When the first intermediate in the aqueous oxidation of the Si-Si bond of SiF3-SiH2SiH3 (a cluster model of silicon) by HO2⁻ (3 further explicit waters, etchant at 1 mol/L, multistep oxidation; at this point: adduct) is calculated with ωB97M-V/SMD//B3LYP-D4, the Wiberg bond order (WBO) of the silicon–silicon bond to the leaving group is 0.87, the IAO charge on the central Si atom is 1.66 e, the IAO partial charge of the leaving silicon atom is 0.09 e and the bond order (Wiberg) of the new Si–O linkage is 0.70.

We ran ωB97M-V/SMD//B3LYP-D4 on the second transition state in the aqueous cleavage of the Si-Si bond of Si(OH)3-Si(SiH3)(GeH3)2 (a cluster model of SiGe) by F⁻ (3 further explicit waters, etchant at 1 mol/L, associative path; at this point: Si-Si breaks) and found that its Wiberg bond order (WBO) of the silicon–silicon bond to the leaving group is 0.50, its IAO charge on the central Si atom is 1.77 e and its IAO partial charge of the leaving silicon atom is -0.37 e.